Calculated properties

## hydroxylated (001) surface of anatase TiO2 with 4.7 terminal OH groups per nm², C atom (in C3H8O2Ti; bonded to 3 H and C; one of 2 alike) of the adsorbed product of the step (O)2Ti(OiPr)2* + H2O → (O)2Ti(OH)(OiPr)* + iPrOH (earlier: Ti(OiPr)4 binds at O-H and loses OiPr as iPrOH, then the grafted group loses OiPr as iPrOH to another O-H), surface coverage 0.78 nm⁻²
PBEsol ΔSCF on r²SCAN+rVV10 geometries results
remark: not checked against measurements; the real surface's full reconstruction is left out; the product may have lower forms
core-level C 1s binding-energy shift (relative to C bonded to 3 H and C in gaseous Ti(OiPr)4): -0.37 eV

## α-cristobalite SiO2(101) with 4.9 Si-CH3 per nm², C atom (in C5H8O2; bonded to 3 H and C; one of 2 alike) of reacted acetylacetone (enol) (turned into C6H11O2 (with CH3 from the slab, on Si)), coverage 0.61 per nm²
r²SCAN ΔSCF on r²SCAN+rVV10 geometries results
remark: not checked against measurements; other products may be lower
core-level C 1s binding-energy shift relative to C bonded to 3 H and C in gaseous Hacac, a mean over 2 such atoms: -1.57 eV
initial-state part of the C 1s shift (relative to C bonded to 3 H and C in gaseous Hacac, a mean over 2 such atoms): -0.62 eV
final-state (screening) part of the C 1s shift (relative to C bonded to 3 H and C in gaseous Hacac, a mean over 2 such atoms): -0.95 eV

## (0001) face of wurtzite-structure ZnO after hydroxylation, carrying 5.6 OH bridges per nm², C atom (in C2H5; bonded to 3 H and C) of reacted AlEt3 (split into C4H10Al (on O) and C2H5 (on Zn)), surface coverage 0.92 nm⁻²
PBEsol ΔSCF on r²SCAN+rVV10 geometries results
remark: not checked against measurements; the slab has an unscreened polarization field; other products may be lower
C 1s BE shift from gas-phase Et3Al (reference atom: C bonded to 3 H and C): -2.71 eV

## hydroxylated (-111) surface of monoclinic ZrO2 with 4.5 bridging OH groups per nm², C atom (bonded to 3 H and C) of intact adsorbed Si(nPr)(OMe)3, surface coverage 0.75 nm⁻²
PBEsol ΔSCF on r²SCAN+rVV10 geometries results
remark: not checked against measurements; a bond of the surface opens
core-level C 1s binding-energy shift (relative to C bonded to 3 H and C in gaseous Si(nPr)(OMe)3): -0.15 eV

## β-Si3N4(0001) with 6.0 OH and 6.0 NH per nm², C atom (in C11H24HfN3; bonded to H, 2 C and Hf; one of 5 alike) of reacted HfCp(NMe2)3 (turned into C11H24HfN3 (with H from the slab, on O)), coverage 0.67 per nm²
r²SCAN ΔSCF on r²SCAN+rVV10 geometries results
remark: not checked against measurements; the surface is metastable, as it has a lower form; other products may be lower
C 1s chemical shift ΔEb against C with H, 2 C and Hf neighbours in HfCp(NMe2)3 vapour: -0.25 eV
initial-state part of the C 1s shift (relative to C bonded to H, 2 C and Hf in gaseous HfCp(NMe2)3): 0.62 eV
C 1s CLS, final-state (screening) term, relative to C bonded to H, 2 C and Hf in gaseous HfCp(NMe2)3: -0.87 eV

## hydroxylated α-Al2O3(0001), with 15.3 bridging OH per nm², C atom (in C4H10Ga; bonded to 3 H and C; one of 2 alike) of the adsorbed product of the step O-H* + GaEt3 → O-GaEt2* + C2H6, coverage 0.73 per nm²
HSE06 ΔSCF on r²SCAN+rVV10 geometries results
remark: not checked against measurements; the product may have lower forms
C 1s XPS chemical shift vs. C bonded to 3 H and one C in gaseous TEGa: -1.22 eV

## hydroxylated monoclinic HfO2(-111) surface (2.3 terminal OH/nm², 2.3 bridging OH/nm²), C atom (bonded to 3 H and Hf, and to Hf of the surface) of intact adsorbed HfCp2Me2, surface coverage 0.76 nm⁻²
r²SCAN ΔSCF on r²SCAN+rVV10 geometries results
remark: not checked against measurements
core-level C 1s binding-energy shift (relative to C bonded to 3 H and Hf in gaseous HfCp2Me2): 0.17 eV
initial-state part of the C 1s shift (relative to C bonded to 3 H and Hf in gaseous HfCp2Me2): 1.42 eV
final-state (screening) part of the C 1s shift (relative to C bonded to 3 H and Hf in gaseous HfCp2Me2): -1.25 eV

## hydroxylated rutile SnO2(110) (OH_t 4.7 nm⁻², OH_br 4.7 nm⁻²), C atom (in C2H6Al; bonded to 3 H and Al; one of 2 alike) of the adsorbed product of the step O-H* + AlMe3 → O-AlMe2* + CH4, surface coverage 0.78 nm⁻²
r²SCAN ΔSCF on r²SCAN+rVV10 geometries results
remark: not checked against measurements; the product may have lower forms
C 1s core-level shift with respect to C bound to 3 H and Al in gaseous TMA: -1.41 eV
initial-state component of the C 1s chemical shift with respect to C with one Al and 3 H neighbours in trimethylaluminium vapour: -0.36 eV
screening contribution to the C 1s CLS relative to gas-phase trimethylaluminum (C bonded to 3 H and Al): -1.05 eV

## bare GaAs(110), C atom (in CH3; bonded to 3 H, and to Ga of the surface) of the adsorbed product of the step AlMe3 → AlMe2* + Me*, coverage 0.74 per nm²
HSE06 ΔSCF on r²SCAN+rVV10 geometries results
remark: not checked against measurements; the product may have lower forms
C 1s core-level shift with respect to C bound to 3 H and Al in gaseous TMA: -1.55 eV

## bare cubic TaN(100), distorted, C atom (bonded to N and 2 C; one of 2 alike) of intact adsorbed benzotriazole, coverage 0.65 per nm²
r²SCAN ΔSCF on r²SCAN+rVV10 geometries results
remark: not checked against measurements; the thin slab distorts; the surface is metastable, as it has a lower form; the slab is probably too thin, so it may be 0.4 eV off
core-level C 1s binding-energy shift (relative to C bonded to N and 2 C in gaseous benzotriazole, a mean over 2 such atoms, after adding the adsorbate-free surface's work function): -2.35 eV
initial-state part of the C 1s shift (relative to C bonded to N and 2 C in gaseous benzotriazole, a mean over 2 such atoms, after adding the adsorbate-free surface's work function): 0.00 eV
final-state (screening) part of the C 1s shift (relative to C bonded to N and 2 C in gaseous benzotriazole, a mean over 2 such atoms, after adding the adsorbate-free surface's work function): -2.35 eV

## clean TiN(100), C atom (bonded to 2 H and 2 F) of intact adsorbed CH2F2, surface coverage 0.86 nm⁻²
PBEsol ΔSCF on r²SCAN+rVV10 geometries results
remark: not checked against measurements; the hole is probably overscreened in this small cell
C 1s CLS (reference: C bonded to 2 H and 2 F in CH2F2 gas, adsorbate-free surface WF added): -2.80 eV

## clean C54 TiSi2(001) surface, C atom (bonded to 3 H and N; one of 6 alike) of intact adsorbed HfCp(NMe2)3, surface coverage 0.64 nm⁻²
RPBE ΔSCF on r²SCAN+rVV10 geometries results
remark: not checked against measurements; the thin slab distorts; the surface is metastable, as it has a lower form; partly dissociated, with a bond stretched by over 18%; at best metastable, as a reacted form is lower
ΔBE(C 1s) vs. C bonded to 3 H and N in HfCp(NMe2)3(g) (adsorbate-free surface work function added): -1.36 eV